First-principles data

With HSE06, we obtain for monoclinic Au2HgSSe3Si (Cm) a lowest photon energy hν with α ≥ 10 μm⁻¹ of 2.830 eV, a reflectance at 589 nm of 23.99 %, an optical constant n at 589 nm of 2.918, an imaginary refractive index (589 nm) of 0.078, an optical constant n at 193 nm of 1.994 and an imaginary refractive index (193 nm) of 1.636.

With r2SCAN, we obtain for monoclinic BCuSSe (Cc) ((100)-plane biaxial strain: +1.6%) a lowest photon energy hν with α ≥ 10 μm⁻¹ of 2.898 eV, a reflectance at 589 nm of 27.89 %, an optical constant n at 589 nm of 3.238, an imaginary refractive index (589 nm) of 0.003, an optical constant n at 193 nm of 2.713 and an imaginary refractive index (193 nm) of 1.539.

Calculations on monoclinic CuNbO3 (P2_1/c) ((001)-plane biaxial strain: -1%) with r2SCAN yield a lowest photon energy hν with α ≥ 10 μm⁻¹ of 1.589 eV, a reflectance at 589 nm of 32.99 %, an optical constant n at 589 nm of 3.057, an imaginary refractive index (589 nm) of 1.337, an optical constant n at 193 nm of 2.127 and an imaginary refractive index (193 nm) of 1.409.

Calculations on orthorhombic copper zinc silicon sulfide (Pmn2_1) with mBJ yield a lowest photon energy hν with α ≥ 10 μm⁻¹ of 3.319 eV, a reflectance at 589 nm of 19.87 %, an optical constant n at 589 nm of 2.608, an imaginary refractive index (589 nm) of 0.002, an optical constant n at 193 nm of 2.601 and an imaginary refractive index (193 nm) of 1.203.

Calculations on triclinic Al4As3B2N2P (P1) with GW (G0W0@r2SCAN) yield a lowest photon energy hν with α ≥ 10 μm⁻¹ of 3.241 eV, a reflectance at 589 nm of 25.93 %, an optical constant n at 589 nm of 3.074, an imaginary refractive index (589 nm) of 0.046, an optical constant n at 193 nm of 2.658 and an imaginary refractive index (193 nm) of 2.633.

Calculations on orthorhombic selenium dioxide (Pmc2_1) ((100)-plane biaxial strain: -0.75%) with PBE0 yield a lowest photon energy hν with α ≥ 10 μm⁻¹ of 6.310 eV, a reflectance at 589 nm of 10.72 %, an optical constant n at 589 nm of 1.974, an imaginary refractive index (589 nm) of 0.000, an optical constant n at 193 nm of 3.159 and an imaginary refractive index (193 nm) of 0.337. Measurements on unstrained SeO2 (P42/mbc) find a refractive index of 1.76 (at 589 nm).

With r2SCAN, we obtain for orthorhombic MgS6Zn5 (C222) (-1% uniaxial strain parallel to [001]) a lowest photon energy hν with α ≥ 10 μm⁻¹ of 4.266 eV, a reflectance at 589 nm of 17.20 %, an optical constant n at 589 nm of 2.417, an imaginary refractive index (589 nm) of 0.000, an optical constant n at 193 nm of 3.050 and an imaginary refractive index (193 nm) of 2.113.

Calculations on rhombohedral Mn3MoO6 (R-3) with GW (G0W0@r2SCAN) yield a lowest photon energy hν with α ≥ 10 μm⁻¹ of 0.896 eV, an optical constant n at 193 nm of 2.171 and an imaginary refractive index (193 nm) of 0.894.

With evGW@r2SCAN, we obtain for cubic FRb3S (Pm-3m) a lowest photon energy hν with α ≥ 10 μm⁻¹ of 5.450 eV, a reflectance at 589 nm of 6.589 %, an optical constant n at 589 nm of 1.691, an imaginary refractive index (589 nm) of 0.000, an optical constant n at 193 nm of 2.209 and an imaginary refractive index (193 nm) of 0.441.

With r2SCAN, we obtain for orthorhombic GeMgSe3 (Pnma) a lowest photon energy hν with α ≥ 10 μm⁻¹ of 0.858 eV, a reflectance at 589 nm of 37.46 %, an optical constant n at 589 nm of 2.739, an imaginary refractive index (589 nm) of 1.881, an optical constant n at 193 nm of 1.816 and an imaginary refractive index (193 nm) of 2.067.

With HSE06, we obtain for monoclinic F3In2P3Sc2 (C2) a lowest photon energy hν with α ≥ 10 μm⁻¹ of 2.191 eV, a reflectance at 589 nm of 30.65 %, an optical constant n at 589 nm of 3.447, an imaginary refractive index (589 nm) of 0.327, an optical constant n at 193 nm of 1.422 and an imaginary refractive index (193 nm) of 1.591.

Calculations on SiNH6F (R3m) (at 2 GPa) with r2SCAN+D3(BJ) yield a lowest photon energy hν with α ≥ 10 μm⁻¹ of 7.101 eV, a reflectance at 589 nm of 5.573 %, an optical constant n at 589 nm of 1.618, an imaginary refractive index (589 nm) of 0.000, an optical constant n at 193 nm of 1.958 and an imaginary refractive index (193 nm) of 0.020.

Calculations on rhombohedral Bi2LiNbO6 (R3) (R3 ordering, 67% unlike pairs) with HSE12s (remark: doubtful: a label or description may not fit the structure that was computed) yield a lowest photon energy hν with α ≥ 10 μm⁻¹ of 3.917 eV, a reflectance at 589 nm of 19.09 %, an optical constant n at 589 nm of 2.552, an imaginary refractive index (589 nm) of 0.000, an optical constant n at 193 nm of 2.445 and an imaginary refractive index (193 nm) of 1.900.

Calculations on CdSnO3 (R-3c) (+2% biaxial strain in the (0001) plane, other dimensions held) with PBEsol yield a lowest photon energy hν with α ≥ 10 μm⁻¹ of 2.487 eV, a reflectance at 589 nm of 18.25 %, an optical constant n at 589 nm of 2.426, an imaginary refractive index (589 nm) of 0.363, an optical constant n at 193 nm of 2.002 and an imaginary refractive index (193 nm) of 0.851.

Calculations on monoclinic Bi2Ge2O7 (C2/m) with LAK yield a lowest photon energy hν with α ≥ 10 μm⁻¹ of 4.192 eV, a reflectance at 589 nm of 12.79 %, an optical constant n at 589 nm of 2.114, an imaginary refractive index (589 nm) of 0.000, an optical constant n at 193 nm of 2.171 and an imaginary refractive index (193 nm) of 1.214.

With mTASK, we obtain for trigonal InO3Sn (P-31m) ((0001)-plane biaxial strain: -1.6%) a lowest photon energy hν with α ≥ 10 μm⁻¹ of 3.822 eV, a reflectance at 589 nm of 9.901 %, an optical constant n at 589 nm of 1.918, an imaginary refractive index (589 nm) of 0.000, an optical constant n at 193 nm of 1.873 and an imaginary refractive index (193 nm) of 0.630.

Calculations on tetragonal GaNaTe2 (P-4m2) ((001)-plane biaxial strain: +0.5%) with r2SCAN yield a lowest photon energy hν with α ≥ 10 μm⁻¹ of 2.642 eV, a reflectance at 589 nm of 22.83 %, an optical constant n at 589 nm of 2.823, an imaginary refractive index (589 nm) of 0.129, an optical constant n at 193 nm of 1.753 and an imaginary refractive index (193 nm) of 2.131.

With r2SCAN, we obtain for orthorhombic O2SeSr4Te (Amm2) a lowest photon energy hν with α ≥ 10 μm⁻¹ of 3.753 eV, a reflectance at 589 nm of 15.34 %, an optical constant n at 589 nm of 2.288, an imaginary refractive index (589 nm) of 0.002, an optical constant n at 193 nm of 1.784 and an imaginary refractive index (193 nm) of 1.614.

With MN15-L, we obtain for orthorhombic Ag2Cl3Li (Fmmm) a lowest photon energy hν with α ≥ 10 μm⁻¹ of 4.278 eV, a reflectance at 589 nm of 10.95 %, an optical constant n at 589 nm of 1.989, an imaginary refractive index (589 nm) of 0.000, an optical constant n at 193 nm of 2.096 and an imaginary refractive index (193 nm) of 0.781.

Calculations on monoclinic S6SrW2 (C2/m) with HSEsol yield a lowest photon energy hν with α ≥ 10 μm⁻¹ of 1.548 eV, a reflectance at 589 nm of 29.83 %, an optical constant n at 589 nm of 2.970, an imaginary refractive index (589 nm) of 1.082, an optical constant n at 193 nm of 2.246 and an imaginary refractive index (193 nm) of 1.486.

Calculations on NaBrF2 (R-3m) (-1.2% biaxial strain in the (0001) plane) with DD-RSH-CAM yield a lowest photon energy hν with α ≥ 10 μm⁻¹ of 9.396 eV, a reflectance at 589 nm of 3.878 %, an optical constant n at 589 nm of 1.490, an imaginary refractive index (589 nm) of 0.000, an optical constant n at 193 nm of 1.613 and an imaginary refractive index (193 nm) of 0.001.

With HSE06, we obtain for GaAl4N2P3 (I-4m2) a lowest photon energy hν with α ≥ 10 μm⁻¹ of 3.632 eV, a reflectance at 589 nm of 23.57 %, an optical constant n at 589 nm of 2.877, an imaginary refractive index (589 nm) of 0.161, an optical constant n at 193 nm of 2.740 and an imaginary refractive index (193 nm) of 2.548.

Calculations on monoclinic Cd2MgO6W (P2_1/c) (keeping the Ca2MgWO6 lattice) with PBEsol yield a lowest photon energy hν with α ≥ 10 μm⁻¹ of 2.953 eV, a reflectance at 589 nm of 22.15 %, an optical constant n at 589 nm of 2.778, an imaginary refractive index (589 nm) of 0.000, an optical constant n at 193 nm of 1.483 and an imaginary refractive index (193 nm) of 0.800.

Calculations on CaPbC2O6 (R-3) with TM yield a lowest photon energy hν with α ≥ 10 μm⁻¹ of 4.382 eV, a reflectance at 589 nm of 10.45 %, an optical constant n at 589 nm of 1.955, an imaginary refractive index (589 nm) of 0.000, an optical constant n at 193 nm of 2.164 and an imaginary refractive index (193 nm) of 0.879.

Calculations on Mg2Cd5S5Se2 (Cm) with TASK yield a lowest photon energy hν with α ≥ 10 μm⁻¹ of 4.082 eV, a reflectance at 589 nm of 13.40 %, an optical constant n at 589 nm of 2.155, an imaginary refractive index (589 nm) of 0.000, an optical constant n at 193 nm of 2.452 and an imaginary refractive index (193 nm) of 0.959.

Calculations on rhombohedral ordered In0.6Al0.4P (R3m) with r2SCAN-L yield a lowest photon energy hν with α ≥ 10 μm⁻¹ of 2.664 eV, a reflectance at 589 nm of 30.76 %, an optical constant n at 589 nm of 3.481, an imaginary refractive index (589 nm) of 0.168, an optical constant n at 193 nm of 1.277 and an imaginary refractive index (193 nm) of 2.633.

With mTASK, we obtain for CsAgCdTe2 (I-4m2) a lowest photon energy hν with α ≥ 10 μm⁻¹ of 3.561 eV, a reflectance at 589 nm of 17.29 %, an optical constant n at 589 nm of 2.423, an imaginary refractive index (589 nm) of 0.001, an optical constant n at 193 nm of 2.385 and an imaginary refractive index (193 nm) of 1.867.

With MVS, we obtain for orthorhombic AgCaSb (Pnma) ((001)-plane biaxial strain: +1%) a lowest photon energy hν with α ≥ 10 μm⁻¹ of 1.961 eV, a reflectance at 589 nm of 42.10 %, an optical constant n at 589 nm of 4.529, an imaginary refractive index (589 nm) of 0.848, an optical constant n at 193 nm of 1.378 and an imaginary refractive index (193 nm) of 1.669.

With r2SCAN, we obtain for monoclinic ordered Si1.5Ge0.5C3 (Cm) (+2.4% uniaxial strain parallel to [100]) a lowest photon energy hν with α ≥ 10 μm⁻¹ of 3.791 eV, a reflectance at 589 nm of 23.73 %, an optical constant n at 589 nm of 2.900, an imaginary refractive index (589 nm) of 0.023, an optical constant n at 193 nm of 3.720 and an imaginary refractive index (193 nm) of 1.718.

Calculations on tetragonal F4SrZn (I4_1/a) ((100)-plane biaxial strain: +1.5%) with r2SCAN yield a lowest photon energy hν with α ≥ 10 μm⁻¹ of 7.061 eV, a reflectance at 589 nm of 3.715 %, an optical constant n at 589 nm of 1.478, an imaginary refractive index (589 nm) of 0.000, an optical constant n at 193 nm of 1.655 and an imaginary refractive index (193 nm) of 0.089. Experiment gives unstrained F4SrZn (I41/a) a refractive index of 1.455 (at 589 nm, mean index of uniaxial crystal).

Calculations on W3MoO12 (I4mm) (-1.2% uniaxial strain along [100]) with HSE06 yield a lowest photon energy hν with α ≥ 10 μm⁻¹ of 2.711 eV, a reflectance at 589 nm of 17.47 %, an optical constant n at 589 nm of 2.436, an optical constant n at 193 nm of 2.053 and an imaginary refractive index (193 nm) of 1.371.

With r2SCAN, we obtain for LuScCu2O2Se2 (P4mm) (-1.5% uniaxial strain along [110]) a lowest photon energy hν with α ≥ 10 μm⁻¹ of 2.335 eV, a reflectance at 589 nm of 29.19 %, an optical constant n at 589 nm of 3.342, an imaginary refractive index (589 nm) of 0.162, an optical constant n at 193 nm of 2.495 and an imaginary refractive index (193 nm) of 2.119.